First-principles data

Compound & Space group & Case & Method & Result \\
\hline
zirconium disilicide & Cmcm & B bound to the Si vacancy, the lowest of the inequivalent Si sites, B next to 2 Si & DFT-r2SCAN & Bader charge on B -1.54 e; B Bader volume 15.6 Å³ \\
c-boron nitride & - & pair made of Mg at the B position and the H interstitial ($\mathrm{Mg_{B}}$–$\mathrm{H_{i}}$), charge -2 & DFT-r2SCAN & avg. Bader charge (3 B sites, 3.2 Å from defect center) 2.20 e; Bader effective charge of an individual N atom at a distance of 3.6 Å from the defect center -2.16 e \\